hybrid DFT (HSE06) gives a (010)-oriented film of hafnium sulfide Hf2S3 (about 11 Å thick, with Se for the outermost S) a workfunction of 3.99 eV.